Calculated properties

| Crystal | System | Method | Remark | Electronic energy of reaction [eV] | Free energy of reaction, ΔGr, at 200 °C and a partial pressure of 1 bar for each gas [eV] | Free energy of reaction, ΔGr, at 300 °C and a partial pressure of 1 bar for each gas [eV] | Free energy of reaction, ΔGr, at 400 °C and a partial pressure of 1 bar for each gas [eV] |
|---|---|---|---|---|---|---|---|
| reaction Ru(acac)2(CO)2(g) + 2 SiH(CH3)3(g) → Ru(s) + 2 SiH3OC(CH3)(CHC(CH3)(O))(g) + 7/2 C2H4(g) + CO2(g) | acac: acetylacetonate | r²SCAN+rVV10//rev-vdW-DF2 | this method missed its lab check, putting depositions too far uphill | 5.48 | 2.71 | 2.22 | 1.73 |